HfPdIn5 (space group P4/mmm) / DFT-r2SCAN / states at the Fermi level per eV per atom of its element (Hf 5d) 0.71 / states at the Fermi level per eV per atom of its element (Pd 4d) 0.16 / states at the Fermi level per eV per atom of its element (In 5s) 0.086 / states at the Fermi level per eV per atom of its element (In 5p) 0.19